When a crystalline HfTaN2/a-HfO2 gate stack is calculated with r²SCAN with HSE06 band edges (remark: a learned potential made the glass; doubtful), the p-type barrier height is 3.882 eV.
We ran r²SCAN+rVV10 with HSE06 band edges on P4/mmm NbIr(110) on Fm-3m CaTe(100) (remark: this method failed a lab check: a barrier's change between two metals on one substrate) and found that its n-type barrier height is 0.43 eV and its p-type barrier height is 1.59 eV.
We ran HSE06 + SOC on In0.9375Al0.0625P/InAs0.9375P0.0625, pseudomorphic on InP(001) and found that its conduction band offset (InAs0.9375P0.0625 relative to In0.9375Al0.0625P) is -0.524 eV, its valence band offset (In0.9375Al0.0625P relative to InAs0.9375P0.0625) is -0.571 eV, its calculated energy gap of In0.9375Al0.0625P is 1.483 eV and its calculated energy gap of InAs0.9375P0.0625 is 0.388 eV.
We ran r²SCAN+rVV10 on the chalcopyrite MgGeP2(110)/cubic SiGe(110) heterojunction (remark: not checked against measurements) and found that its valence band offset (MgGeP2 relative to SiGe) is -1.12 eV and its conduction band offset (MgGeP2 relative to SiGe) is -0.12 eV.